DFT results

InV3C2 (P63/mmc), Vac_In^0, 48-atom cell by DFT-r2SCAN → mean outward shift of the defect site's first shell of neighbours 0.002 Å, largest shift of a host atom 0.040 Å
V2TiSb (P42/mmc), Vac_V^0, 32-atom cell by DFT-r2SCAN → mean outward shift of the defect site's first shell of neighbours 0.033 Å, largest shift of a host atom 0.112 Å
Sn2GeSi (P-3m1), Ge_Sn^0 (next to 1 Ge and 3 Sn), 32-atom cell by DFT-r2SCAN → mean outward shift of the defect site's first shell of neighbours -0.125 Å, largest shift of a host atom 0.155 Å
Ga2Os (Fddd), Ga_Os^0, 36-atom cell by DFT-r2SCAN → mean outward shift of the defect site's first shell of neighbours 0.037 Å, largest shift of a host atom 0.053 Å
In6Mg6Sr (C2/m), In_Mg^0 (site 2 of 2), 26-atom cell by DFT-r2SCAN → mean outward shift of the defect site's first shell of neighbours 0.044 Å, largest shift of a host atom 0.166 Å
HfZrTaSi6 (P2), neutral Hf vacancy, 36-atom cell by DFT-r2SCAN → mean outward shift of the defect site's first shell of neighbours -0.029 Å, largest shift of a host atom 0.149 Å
MnBi2ZnO6 (R3), Zn_Bi^0 (site 1 of 2), 30-atom cell by DFT-HSE06 → mean outward shift of the defect site's first shell of neighbours -0.130 Å, largest shift of a host atom 0.348 Å
Sn3GeSi10 (R3m), V_Si^0 (site 7 of 10), 42-atom cell by DFT-r2SCAN (remark: doubtful: a label or description may not fit the structure that was computed) → mean outward shift of the defect site's first shell of neighbours -0.575 Å
K2Li2SSe (P4mm), neutral K vacancy (14-fold site), 24-atom cell by DFT-r2SCAN → mean outward shift of the defect site's first shell of neighbours -0.053 Å, largest shift of a host atom 0.168 Å
W3Ta5 (P4/mmm), W_Ta^0 (site 1 of 3), 32-atom cell by DFT-r2SCAN → mean outward shift of the defect site's first shell of neighbours -0.022 Å, largest shift of a host atom 0.022 Å
Al2SrAs2 (P63/mmc), V_Al^0, 40-atom cell by DFT-PBEsol → mean outward shift of the defect site's first shell of neighbours -0.540 Å, largest shift of a host atom 1.260 Å
Al3GaSb4 (I-42m), V_Sb^0, 32-atom cell by DFT-r2SCAN → mean outward shift of the defect site's first shell of neighbours -0.239 Å, largest shift of a host atom 0.921 Å
Ca2Zn6Si3 (P31m), neutral Ca vacancy, 33-atom cell by DFT-r2SCAN → mean outward shift of the defect site's first shell of neighbours -0.040 Å, largest shift of a host atom 0.104 Å
NaCaClBr2 (Cmcm), neutral Br vacancy, 30-atom cell by DFT-r2SCAN → mean outward shift of the defect site's first shell of neighbours -0.069 Å, largest shift of a host atom 0.265 Å
Au8Ni4Ba (I4/mmm), Ni_Au^0 (10-fold site), 26-atom cell by DFT-r2SCAN → mean outward shift of the defect site's first shell of neighbours -0.086 Å, largest shift of a host atom 0.155 Å
Ti2HfMgO7 (C2), V_O^0 (site 2 of 4), 33-atom cell by DFT-HSE06 → mean outward shift of the defect site's first shell of neighbours 0.017 Å, largest shift of a host atom 0.156 Å
Al2Ga6AsSb7 (P3m1), As_Al^0 (site 1 of 2), 48-atom cell by DFT-r2SCAN → mean outward shift of the defect site's first shell of neighbours 0.111 Å, largest shift of a host atom 0.144 Å
SrSn2Te3 (P-3m1), neutral Te-on-Sn antisite, 24-atom cell by DFT-r2SCAN → mean outward shift of the defect site's first shell of neighbours 0.082 Å, largest shift of a host atom 0.201 Å
In2Y6NO (Fm-3m), V_Y^0, 40-atom cell by DFT-r2SCAN → mean outward shift of the defect site's first shell of neighbours 0.094 Å, largest shift of a host atom 0.135 Å
Al4Sc3YN8 (Cm), V_Sc^0 (site 2 of 3), 64-atom cell by DFT-r2SCAN → mean outward shift of the defect site's first shell of neighbours 0.137 Å, largest shift of a host atom 0.249 Å
Al4Mo9Nb3 (P-4m2), Mo_Al^0 (next to 10 Mo and 2 Nb), 32-atom cell by DFT-r2SCAN → mean outward shift of the defect site's first shell of neighbours 0.008 Å, largest shift of a host atom 0.036 Å
Ga8Te3Se5 (Pm), Se_Te^0 (site 2 of 3), 32-atom cell by r2SCAN+D3(BJ) → mean outward shift of the defect site's first shell of neighbours -0.053 Å, largest shift of a host atom 0.079 Å
TiW2Si2C5 (P3m1), V_W^0 (site 1 of 2), 40-atom cell by DFT-r2SCAN → mean outward shift of the defect site's first shell of neighbours 0.127 Å, largest shift of a host atom 0.533 Å
TeBr4 (C2/c), V_Br^0 (1-fold site), 30-atom cell by r2SCAN+D3(BJ) → mean outward shift of the defect site's first shell of neighbours -0.121 Å, largest shift of a host atom 0.128 Å
AlGa2In3As6 (Pm), As_Ga^0 (site 1 of 2), 24-atom cell by DFT-r2SCAN → mean outward shift of the defect site's first shell of neighbours 0.101 Å, largest shift of a host atom 0.142 Å
Rh3MgB (Amm2), Mg_Rh^0 (14-fold site), 30-atom cell by DFT-r2SCAN → mean outward shift of the defect site's first shell of neighbours 0.183 Å, largest shift of a host atom 0.194 Å
MgIn2GeO6 (R3), neutral Mg-on-In antisite (site 1 of 2), 40-atom cell by DFT-r2SCAN → mean outward shift of the defect site's first shell of neighbours -0.038 Å, largest shift of a host atom 0.072 Å
PtPd3Ga4 (R3), neutral Pt vacancy, 32-atom cell by DFT-r2SCAN → mean outward shift of the defect site's first shell of neighbours -0.056 Å, largest shift of a host atom 0.148 Å
Zr5Si4 (P63/mcm), V_Si^0 (8-fold site), 36-atom cell by DFT-r2SCAN → mean outward shift of the defect site's first shell of neighbours -0.030 Å, largest shift of a host atom 0.054 Å
Ni4PdCo2Fe (P-4m2), Ni_Fe^0, 32-atom cell by DFT-r2SCAN → mean outward shift of the defect site's first shell of neighbours -0.012 Å, largest shift of a host atom 0.018 Å
AlInAg6 (R-3), V_In^0, 32-atom cell by DFT-r2SCAN → mean outward shift of the defect site's first shell of neighbours -0.064 Å, largest shift of a host atom 0.154 Å
La2Ir3RhGe4 (P-4m2), neutral La vacancy, 30-atom cell by DFT-r2SCAN → mean outward shift of the defect site's first shell of neighbours -0.025 Å, largest shift of a host atom 0.069 Å